According to r²SCAN+rVV10, BeGe2P2 (space group P2) has a theoretical band gap of 0.3 eV.

According to r²SCAN, Ca2NiAg (space group P2/m) has an E_form of -0.2 eV/atom.

According to r²SCAN, the (101) surface of Ta2ReSi (space group P42/nbc) has a work function φ of 4.3 eV.

At the r²SCAN level, YNiHfN3 (yttrium nickel hafnium nitride) (space group C2/m) shows a calculated density of 8.26 g/cm3, an energy relative to competing phases of 240 meV atom⁻¹, a crystal binding energy relative to isolated atoms of 6.07 eV/atom and a DOS at the Fermi level of 0.32 per eV per atom.

According to r²SCAN+rVV10, a (100) slab of Heusler Co2MnSi (space group Fm-3m) has a surface energy per unit area of 3.0 J/m2.

At the r²SCAN level, LN-type O3SnZn shows a calculated density of 6.86 g/cm3, an energy relative to competing phases of 32 meV atom⁻¹ and a crystal binding energy relative to isolated atoms of 4.39 eV/atom.

At the r²SCAN level, the Ti-Fe-Zn compound Ti6Fe7Zn5 (space group P-3m1) shows an E_form of -0.2 eV/atom.

At the r²SCAN level, InGa3N4 (indium gallium nitride) (space group Pmc21) shows a calculated density of 6.41 g/cm3, an energy relative to competing phases of 28 meV atom⁻¹ and a crystal binding energy relative to isolated atoms of 4.25 eV/atom.